crystal & space group & case & theory & remark & electron effective mass [electron masses] \\
\hline
ordered La₂Hf₀.₅Ti₁.₅O₇ & R3̄m & ε_biax = -3.6% in the (0001) plane & GGA-PBE & doubtful & 1.25 \\